Compound  Symmetry  System  Functional  Remark  Result
B5P2As2Sb  R3m  neutral As vacancy (site 1 of 2), 30-atom cell  DFT-PBEsol  doubtful: the moment doesn't fit the electron count, so bands are partly filled on this k-mesh  total spin magnetic moment of the cell 0.847 Bohr magnetons; largest atomic spin magnetic moment 0.080 Bohr magnetons
rhombohedral Zn2CaTeO6  R3  copper substitutional on zinc (Cu_Zn) (site 1 of 2), 1 in 8  LDA+U  -  total spin magnetic moment of the cell 1 Bohr magnetons; largest atomic spin magnetic moment 0.684 Bohr magnetons
trigonal Co7Ge3Si  P3m1  nickel substitutional on cobalt (Ni_Co) (next to 6 Co, 2 Ge and 3 Si), 1 in 21  r²SCAN+rVV10  doubtful  total spin magnetic moment of the cell 17.76 Bohr magnetons
K2H2MnOF5  P21/m  N substituting for O, 1 in 4  DFT-PBEsol  not the ground state; doubtful: the moment doesn't fit the electron count, so bands are partly filled on this k-mesh  total spin magnetic moment of the cell 15.88 Bohr magnetons; largest atomic spin magnetic moment 3.235 Bohr magnetons
H2CuSe2O6  P21/c  Bi substituting for Cu, 1 in 4  rMS-RPBEl  not the ground state  total spin magnetic moment of the cell 2 Bohr magnetons; largest atomic spin magnetic moment 0.518 Bohr magnetons
RbInBiH  R3m  neutral H vacancy, 32-atom cell  DFT (LDA)  doubtful: the moment doesn't fit the electron count, so bands are partly filled on this k-mesh  total spin magnetic moment of the cell 0.670 Bohr magnetons; largest atomic spin magnetic moment 0.242 Bohr magnetons
rhombohedral B4P2AsSb  R3m  neutral vacancy on the antimony sublattice (V_Sb), 72-atom cell  DFT-r2SCAN  -  total spin magnetic moment of the cell 1 Bohr magnetons; largest atomic spin magnetic moment 0.392 Bohr magnetons
Sr3CaRu2O9  P21/c  Ba substituting for Sr (site 3 of 3), 1 in 12  DFT-r2SCAN  not the ground state  total spin magnetic moment of the cell 24 Bohr magnetons; largest atomic spin magnetic moment 1.698 Bohr magnetons